Calculations on the band of the bend of OH bonded to Si (mixed with the Si-O stretch of OH bonded to Si; motion of the slab's own bonds; the higher in wavenumber of 2 such; 4 modes per cell) at the reacting site before the step O-SiMe3* + AlCl3 → O-AlCl2* + SiMe3Cl (earlier: SiMe3(NMe2) binds at O-H and loses NMe2 as HNMe2) on alpha-cristobalite SiO2 (101) surface carrying 4.9 × 10¹⁴ single silanols/cm² (1.6 nm² supercell) with DFT-PBEsol (remark: such values missed their lab check in r2SCAN+rVV10) yield an intensity-weighted average harmonic wavenumber of 993 cm-1.